Simulation summary

| Crystal | Symmetry | System | Theory | Remark | Result |
|---|---|---|---|---|---|
| Ge3 Si7 | Cm | -1% biaxial strain in the (100) plane | Tersoff (force field) | - | elastic strain energy 2.472 meV atom⁻¹; average in-plane stress (tensile positive) -1.929 GPa |
| Bi2 Te1 | P-3m1 | +1.5% biaxial strain in the (0001) plane, other dimensions held | GFN1-xTB (tight binding) | - | elastic strain energy 7.135 meV atom⁻¹; average in-plane stress (tensile positive) 2.166 GPa |
| Fe1 Ni1 | C2/m | -1.6% uniaxial strain along [001] | PET-OMat-S (machine-learned potential) | - | elastic strain energy 2.140 meV atom⁻¹; σ_uniaxial (tensile > 0) -3.760 GPa |
| hcp La | - | -2.4% uniaxial strain along [11-20] | PET-MAD-S 1.6 (machine-learned potential) | doubtful: it relaxed to a cell whose proportions differ from the given one's by over 8% | elastic strain energy 2.418 meV atom⁻¹; σ_uniaxial (tensile > 0) -0.893 GPa |
| rhombohedral Th2Co17 | - | -1.5% uniaxial strain along [11-20] | CHGNet 0.3.0 (machine-learned potential) | - | elastic strain energy 1.125 meV atom⁻¹; σ_uniaxial (tensile > 0) -2.041 GPa |
| Fe1 Mg3 O8 Si2 | Pmc2_1 | +2.25% uniaxial strain along [010] | SevenNet-0 (machine-learned potential) | - | elastic strain energy 3.650 meV atom⁻¹; σ_uniaxial (tensile > 0) 4.803 GPa |
| γ-Ge3N4 | Fd-3m | +1.5% uniaxial strain along [001] | PET-OMAD-S (machine-learned potential) | - | elastic strain energy 1.902 meV atom⁻¹; σ_uniaxial (tensile > 0) 4.064 GPa |
| Pd1 Pt1 | I4_1/amd | +1.2% shear strain between [001] and [110] | EAM (force field) | - | elastic strain energy 0.587 meV atom⁻¹; shear stress τ 1.064 GPa |
| MgAlSe2I | P2/m | +5.4% shear strain between [001] and [010] | DFT (PBEsol) | - | elastic strain energy 2.840 meV atom⁻¹; shear stress τ 0.634 GPa |
| HfZrTi2Se8 | C222 | -2.25% biaxial strain in the (010) plane, other dimensions held | DFT (PBEsol) | - | elastic strain energy 18.51 meV atom⁻¹; average in-plane stress (tensile positive) -5.779 GPa |
| Ge1 O8 Si2 Sn1 | P2/m | -1.2% biaxial strain in the (001) plane | MACE-MPA-0+D3(BJ) (machine-learned potential) | - | elastic strain energy 3.261 meV atom⁻¹; average in-plane stress (tensile positive) -4.663 GPa |
| Ag6 Co5 Cu1 | P3m1 | -1.2% biaxial strain in the (10-10) plane | MACE-MPA-0 (machine-learned potential) | - | elastic strain energy 2.442 meV atom⁻¹; average in-plane stress (tensile positive) -2.250 GPa |
| Ge1 O8 Si1 Sn2 | Cmmm | -3% uniaxial strain along [010], other dimensions held | rigid-ion Morse (force field) | - | elastic strain energy 15.99 meV atom⁻¹; σ_uniaxial (tensile > 0) -17.31 GPa |
| Nb1 O4 Y1 | P2_1 | -2.4% biaxial strain in the (100) plane | DFT (PBEsol) | - | elastic strain energy 12.07 meV atom⁻¹; average in-plane stress (tensile positive) -6.445 GPa |
| Se4 Sn1 Ti1 | - | nanosheet, +0.75% biaxial strain in its plane | PET-OMAD-S (machine-learned potential) | - | elastic strain energy 0.938 meV atom⁻¹; avg. in-plane σ_2D (tension > 0) 0.505 N/m |
| zinc-blende ZnS | F-43m | -3.6% biaxial strain in the (001) plane, other dimensions held | DFT (PBE) | - | elastic strain energy 29.42 meV atom⁻¹; average in-plane stress (tensile positive) -6.572 GPa |